Computed values

RPBE on r2SCAN+rVV10 geometries gives single Pd atom on freestanding graphene with an alternating N/O-substituted divacancy of 4 rim atoms (remark: the same calculation in r2SCAN+rVV10 missed its lab check; may not be converged) an energy relative to the free atom (at the transition state for passing through) of -0.17 eV and an energy relative to an adatom on the pristine sheet (at the transition state for passing through) of 0.49 eV.

RPBE on r2SCAN+rVV10 geometries predicts that one Mg atom on free-standing graphene with a six-atom hole (one ring) whose 6 rim atoms each carry one F (remark: the same calculation in r2SCAN+rVV10 missed its lab check) has an energy relative to the free atom (at the transition state for passing through) of 0.87 eV and an energy relative to an adatom on the pristine sheet (at the transition state for passing through) of 0.82 eV.

HSE06+rVV10 on r2SCAN+rVV10 geometries gives In single atom on pristine 1T-phase HfS2 monolayer, free-standing (remark: the same calculation in r2SCAN+rVV10 missed its lab check; may not be converged) an energy relative to the free atom (at the transition state for passing through) of 3.55 eV.

RPBE on r2SCAN+rVV10 geometries gives one Nb atom on defect-free freestanding single-layer 1H-MoTe2 (remark: the same calculation in r2SCAN+rVV10 missed its lab check; the top is a crossing of two electronic states) an energy relative to the free atom (at the transition state for passing through) of -1.03 eV.